Calculated properties

Crystal, Case, Functional, Remark, "Base-10 logarithm of the per-site net rate in s⁻¹ at 150 °C, assuming no competing reactions", "Base-10 logarithm of the per-site net rate in s⁻¹ at 250 °C, assuming no competing reactions", "Base-10 logarithm of the per-site net rate in s⁻¹ at 350 °C, assuming no competing reactions"
a-HfO2 with an OH site density of 6.7 sites/nm², "reaction HfCl4 → HfCl3* + Cl* at a full inhibitor layer of butyl(dimethylamino)dimethylsilane (bound by SiMe2(nBu)(NMe2) + H* → SiC6H15* + C2H7N; 2.5 per nm²), 1.19 nm² surface unit cell, gas-phase pressure of 10 Pa", transition-state theory on r²SCAN+rVV10, "not checked against measurements; from a constrained structure, not a true saddle; in the adsorbed product the ligand only bridges to the surface; one patch of a glass that a learned potential made; other bonds change too; the top may be a constrained point on the way into the layer; the top of the way in, as none of the reaction's own was located; with estimated vibrations", -11.3, -9.5, -8.2